We ran r2SCAN on the recoil ejection of Cl from the surface of Si(111), with one H on each top Si atom, then modified (H replaced by Cl: 2.6 per nm²) (kick along the outward normal to the Cl atom, which has 1 Cl-Si bond to the surface and is outermost, 1.15 nm² cell at 0 K) and found that its length of its Cl-Si bond to the surface (before the kick) is 2.08 Å and its Bader charge of the kicked Cl (before the kick) is -0.75 e.